Relaxed structures from a DFT study of the reaction NH3(g) + H* → NH2* + H2(g) (exchange with a surface group; the two bonds swap partners) at a surface Si atom on H-covered 3C-SiC(001)-2×1

They can include metastable forms and reference structures, such as a clean host or a free molecule. Learned potentials proposed many of the starting structures, and made any amorphous part.

A slab (C48H35NSi64), relaxed in r2SCAN+rVV10 with the first 48 atoms held:
148
Lattice="12.311 0 0 0 12.311 0 0 0 25" pbc="T T F"
H 1.539 1.739 6
H 4.617 1.739 6
H 7.694 1.739 6
H 10.772 1.739 6
H 1.539 4.416 6
H 4.617 4.416 6
H 7.694 4.416 6
H 10.772 4.416 6
H 1.539 7.895 6
H 4.617 7.895 6
H 7.694 7.895 6
H 10.772 7.895 6
H 1.539 10.572 6
H 4.617 10.572 6
H 7.694 10.572 6
H 10.772 10.572 6
Si 1.539 1.21 7.393
Si 4.617 1.21 7.393
Si 7.694 1.21 7.393
Si 10.772 1.21 7.393
Si 1.539 4.946 7.393
Si 4.617 4.946 7.393
Si 7.694 4.946 7.393
Si 10.772 4.946 7.393
Si 1.539 7.365 7.393
Si 4.617 7.365 7.393
Si 7.694 7.365 7.393
Si 10.772 7.365 7.393
Si 1.539 11.101 7.393
Si 4.617 11.101 7.393
Si 7.694 11.101 7.393
Si 10.772 11.101 7.393
C 0 1.539 8.399
C 3.078 1.539 8.399
C 6.156 1.539 8.399
C 9.233 1.539 8.399
C 0 4.617 8.399
C 3.078 4.617 8.399
C 6.156 4.617 8.399
C 9.233 4.617 8.399
C 0 7.694 8.399
C 3.078 7.694 8.399
C 6.156 7.694 8.399
C 9.233 7.694 8.399
C 0 10.772 8.399
C 3.078 10.772 8.399
C 6.156 10.772 8.399
C 9.233 10.772 8.399
Si 3.09 0 9.526
Si 6.143 0 9.525
Si 9.246 0 9.526
Si 12.299 0 9.526
Si 3.09 3.078 9.457
Si 6.145 3.079 9.458
Si 9.244 3.079 9.458
Si 12.299 3.078 9.457
Si 3.091 6.155 9.527
Si 6.144 6.154 9.528
Si 9.245 6.154 9.528
Si 12.298 6.155 9.527
Si 3.089 9.233 9.456
Si 6.143 9.233 9.455
Si 9.245 9.233 9.455
Si 12.299 9.233 9.456
C 1.539 3.078 10.534
C 7.694 3.08 10.536
C 1.539 9.233 10.534
C 7.694 9.234 10.53
C 1.539 0 10.575
C 4.616 -0.001 10.626
C 7.694 -0.001 10.572
C 10.773 -0.001 10.626
C 4.617 3.079 10.588
C 10.771 3.079 10.588
C 1.539 6.155 10.576
C 4.617 6.154 10.63
C 7.694 6.153 10.578
C 10.771 6.154 10.63
C 4.616 9.234 10.585
C 10.773 9.234 10.585
Si 1.539 1.552 11.623
Si 7.694 1.551 11.62
Si 1.539 4.604 11.623
Si 7.695 4.603 11.634
Si 1.539 7.707 11.623
Si 7.694 7.709 11.62
Si 1.539 10.759 11.622
Si 7.694 10.759 11.62
Si 4.618 1.551 11.716
Si 10.771 1.551 11.716
Si 4.62 4.604 11.724
Si 10.769 4.604 11.724
Si 4.618 7.708 11.716
Si 10.771 7.708 11.716
Si 4.617 10.76 11.715
Si 10.772 10.76 11.715
C 0.019 1.545 12.76
C 3.059 1.545 12.759
C 6.175 1.544 12.753
C 9.213 1.544 12.752
C 0.02 4.61 12.761
C 3.058 4.61 12.761
C 6.177 4.61 12.776
C 9.212 4.61 12.777
C 0.019 7.701 12.76
C 3.059 7.701 12.759
C 6.175 7.703 12.752
C 9.213 7.703 12.752
C 0.019 10.766 12.759
C 3.058 10.766 12.759
C 6.176 10.766 12.757
C 9.213 10.766 12.756
Si 0.348 0 13.788
Si 2.729 0 13.787
Si 6.504 0.002 13.782
Si 8.886 0.002 13.782
Si 0.349 3.077 13.804
Si 2.729 3.077 13.804
Si 6.509 3.067 13.813
Si 8.881 3.066 13.813
Si 0.349 6.156 13.788
Si 2.73 6.156 13.788
Si 6.508 6.166 13.796
Si 8.881 6.168 13.797
Si 0.348 9.233 13.803
Si 2.729 9.233 13.803
Si 6.504 9.232 13.798
Si 8.885 9.232 13.798
H 3.438 0 15.094
H 5.795 0.001 15.089
H 9.595 0.001 15.088
H 11.951 0 15.094
H 5.767 3.032 15.097
H 9.627 3.021 15.094
H 3.441 3.077 15.108
H 11.95 3.078 15.109
H 3.435 6.156 15.096
H 5.774 6.201 15.085
H 9.619 6.212 15.083
H 11.956 6.155 15.096
H 3.444 9.233 15.106
H 5.788 9.232 15.1
H 9.602 9.231 15.1
H 11.944 9.233 15.106
N 7.771 4.624 16.594
H 8.732 4.62 16.914
H 7.317 3.82 17.012
H 7.332 5.449 16.987

A slab (C48H35NSi64), relaxed in r2SCAN+rVV10 with the first 48 atoms held:
148
Lattice="12.311 0 0 0 12.311 0 0 0 25" pbc="T T F"
H 1.539 1.739 6
H 4.617 1.739 6
H 7.694 1.739 6
H 10.772 1.739 6
H 1.539 4.416 6
H 4.617 4.416 6
H 7.694 4.416 6
H 10.772 4.416 6
H 1.539 7.895 6
H 4.617 7.895 6
H 7.694 7.895 6
H 10.772 7.895 6
H 1.539 10.572 6
H 4.617 10.572 6
H 7.694 10.572 6
H 10.772 10.572 6
Si 1.539 1.21 7.393
Si 4.617 1.21 7.393
Si 7.694 1.21 7.393
Si 10.772 1.21 7.393
Si 1.539 4.946 7.393
Si 4.617 4.946 7.393
Si 7.694 4.946 7.393
Si 10.772 4.946 7.393
Si 1.539 7.365 7.393
Si 4.617 7.365 7.393
Si 7.694 7.365 7.393
Si 10.772 7.365 7.393
Si 1.539 11.101 7.393
Si 4.617 11.101 7.393
Si 7.694 11.101 7.393
Si 10.772 11.101 7.393
C 0 1.539 8.399
C 3.078 1.539 8.399
C 6.156 1.539 8.399
C 9.233 1.539 8.399
C 0 4.617 8.399
C 3.078 4.617 8.399
C 6.156 4.617 8.399
C 9.233 4.617 8.399
C 0 7.694 8.399
C 3.078 7.694 8.399
C 6.156 7.694 8.399
C 9.233 7.694 8.399
C 0 10.772 8.399
C 3.078 10.772 8.399
C 6.156 10.772 8.399
C 9.233 10.772 8.399
Si 3.09 0 9.526
Si 6.144 0 9.526
Si 9.245 0 9.527
Si 12.299 0 9.527
Si 3.089 3.078 9.457
Si 6.144 3.078 9.456
Si 9.245 3.078 9.456
Si 12.299 3.078 9.456
Si 3.09 6.155 9.526
Si 6.144 6.156 9.527
Si 9.245 6.156 9.527
Si 12.298 6.156 9.527
Si 3.09 9.233 9.457
Si 6.144 9.233 9.456
Si 9.244 9.233 9.457
Si 12.299 9.233 9.457
C 1.539 3.078 10.534
C 7.694 3.078 10.534
C 1.539 9.233 10.534
C 7.694 9.233 10.534
C 1.539 0 10.575
C 4.616 0 10.628
C 7.695 0 10.575
C 10.772 0 10.628
C 4.616 3.078 10.586
C 10.772 3.078 10.587
C 1.539 6.156 10.575
C 4.616 6.156 10.628
C 7.694 6.156 10.575
C 10.772 6.156 10.628
C 4.616 9.233 10.587
C 10.772 9.233 10.587
Si 1.539 1.552 11.623
Si 7.695 1.552 11.623
Si 1.538 4.604 11.623
Si 7.694 4.604 11.623
Si 1.538 7.707 11.623
Si 7.694 7.708 11.624
Si 1.539 10.759 11.623
Si 7.694 10.759 11.623
Si 4.617 1.551 11.717
Si 10.771 1.551 11.718
Si 4.618 4.604 11.717
Si 10.771 4.604 11.718
Si 4.618 7.707 11.717
Si 10.771 7.707 11.718
Si 4.618 10.76 11.717
Si 10.771 10.76 11.718
C 0.02 1.545 12.76
C 3.058 1.545 12.76
C 6.176 1.545 12.759
C 9.213 1.545 12.759
C 0.02 4.61 12.76
C 3.058 4.61 12.76
C 6.176 4.61 12.759
C 9.213 4.61 12.759
C 0.02 7.701 12.76
C 3.058 7.701 12.759
C 6.175 7.701 12.76
C 9.213 7.702 12.76
C 0.02 10.766 12.759
C 3.058 10.766 12.759
C 6.176 10.766 12.758
C 9.213 10.766 12.76
Si 0.348 0 13.789
Si 2.729 0 13.788
Si 6.504 -0.001 13.788
Si 8.885 0 13.789
Si 0.348 3.078 13.805
Si 2.729 3.078 13.804
Si 6.504 3.078 13.804
Si 8.885 3.078 13.805
Si 0.346 6.156 13.789
Si 2.727 6.155 13.785
Si 6.504 6.155 13.789
Si 8.885 6.156 13.79
Si 0.347 9.234 13.805
Si 2.728 9.234 13.802
Si 6.502 9.235 13.809
Si 8.883 9.234 13.807
H 9.595 -0.001 15.094
H 11.95 0 15.094
H 3.444 3.078 15.106
H 5.785 3.078 15.104
H 9.603 3.078 15.105
H 11.944 3.077 15.107
H 5.794 6.147 15.093
H 3.436 6.154 15.092
H 9.595 6.155 15.094
H 11.951 6.156 15.095
H 3.446 9.234 15.103
H 5.784 9.238 15.106
H 9.604 9.234 15.105
H 11.944 9.233 15.107
H 3.438 12.309 15.094
H 5.793 12.308 15.093
H 4.47 7.396 16.792
N 4.832 8.032 17.495
H 4.239 8.853 17.462
H 4.666 7.593 18.393

A slab (C48H33NSi64), relaxed in r2SCAN+rVV10 with the first 48 atoms held:
146
Lattice="12.311 0 0 0 12.311 0 0 0 25" pbc="T T F"
H 1.539 1.739 6
H 4.617 1.739 6
H 7.694 1.739 6
H 10.772 1.739 6
H 1.539 4.416 6
H 4.617 4.416 6
H 7.694 4.416 6
H 10.772 4.416 6
H 1.539 7.895 6
H 4.617 7.895 6
H 7.694 7.895 6
H 10.772 7.895 6
H 1.539 10.572 6
H 4.617 10.572 6
H 7.694 10.572 6
H 10.772 10.572 6
Si 1.539 1.21 7.393
Si 4.617 1.21 7.393
Si 7.694 1.21 7.393
Si 10.772 1.21 7.393
Si 1.539 4.946 7.393
Si 4.617 4.946 7.393
Si 7.694 4.946 7.393
Si 10.772 4.946 7.393
Si 1.539 7.365 7.393
Si 4.617 7.365 7.393
Si 7.694 7.365 7.393
Si 10.772 7.365 7.393
Si 1.539 11.101 7.393
Si 4.617 11.101 7.393
Si 7.694 11.101 7.393
Si 10.772 11.101 7.393
C 0 1.539 8.399
C 3.078 1.539 8.399
C 6.156 1.539 8.399
C 9.233 1.539 8.399
C 0 4.617 8.399
C 3.078 4.617 8.399
C 6.156 4.617 8.399
C 9.233 4.617 8.399
C 0 7.694 8.399
C 3.078 7.694 8.399
C 6.156 7.694 8.399
C 9.233 7.694 8.399
C 0 10.772 8.399
C 3.078 10.772 8.399
C 6.156 10.772 8.399
C 9.233 10.772 8.399
Si 3.091 0 9.526
Si 6.144 0 9.527
Si 9.245 0 9.526
Si 12.299 0 9.527
Si 3.091 3.078 9.457
Si 6.144 3.078 9.457
Si 9.243 3.078 9.457
Si 12.299 3.077 9.455
Si 3.091 6.155 9.527
Si 6.143 6.155 9.527
Si 9.244 6.156 9.527
Si 12.298 6.155 9.525
Si 3.091 9.233 9.457
Si 6.144 9.233 9.457
Si 9.243 9.233 9.457
Si 12.299 9.234 9.455
C 1.539 3.077 10.533
C 7.693 3.08 10.536
C 1.539 9.234 10.533
C 7.693 9.231 10.536
C 1.539 0 10.575
C 4.617 0 10.628
C 7.695 0 10.574
C 10.772 0 10.628
C 4.617 3.08 10.588
C 10.773 3.076 10.583
C 1.539 6.155 10.574
C 4.617 6.155 10.629
C 7.693 6.155 10.578
C 10.772 6.155 10.626
C 4.617 9.231 10.588
C 10.773 9.236 10.583
Si 1.54 1.552 11.623
Si 7.694 1.552 11.623
Si 1.537 4.602 11.619
Si 7.689 4.606 11.63
Si 1.538 7.709 11.619
Si 7.69 7.705 11.63
Si 1.539 10.759 11.623
Si 7.694 10.759 11.623
Si 4.619 1.552 11.717
Si 10.772 1.551 11.717
Si 4.622 4.607 11.722
Si 10.772 4.601 11.711
Si 4.622 7.704 11.721
Si 10.772 7.71 11.711
Si 4.619 10.759 11.717
Si 10.771 10.76 11.717
C 0.02 1.545 12.759
C 3.059 1.546 12.76
C 6.178 1.547 12.757
C 9.213 1.545 12.76
C 0.018 4.608 12.755
C 3.057 4.609 12.757
C 6.171 4.623 12.778
C 9.219 4.606 12.753
C 0.018 7.703 12.755
C 3.057 7.702 12.757
C 6.171 7.688 12.777
C 9.219 7.705 12.753
C 0.02 10.766 12.759
C 3.059 10.765 12.76
C 6.177 10.764 12.757
C 9.213 10.765 12.759
Si 0.348 0 13.788
Si 2.73 0 13.789
Si 6.503 0 13.786
Si 8.884 0 13.788
Si 0.347 3.078 13.803
Si 2.728 3.078 13.804
Si 6.501 3.078 13.812
Si 8.884 3.079 13.804
Si 0.339 6.156 13.779
Si 2.711 6.156 13.768
Si 6.544 6.155 13.826
Si 8.903 6.156 13.775
Si 0.347 9.233 13.803
Si 2.728 9.233 13.804
Si 6.501 9.232 13.811
Si 8.885 9.232 13.803
H 3.438 0 15.095
H 5.793 0 15.09
H 9.594 0 15.093
H 11.95 0 15.094
H 5.785 3.031 15.109
H 3.444 3.086 15.107
H 9.606 3.08 15.103
H 11.944 3.08 15.106
H 3.373 6.156 15.099
H 9.614 6.157 15.082
H 11.958 6.156 15.093
H 3.445 9.226 15.106
H 9.605 9.23 15.103
H 11.943 9.231 15.105
H 5.787 9.274 15.109
N 6.009 6.135 15.447
H 5.052 6.148 15.76
H 6.67 6.209 16.202
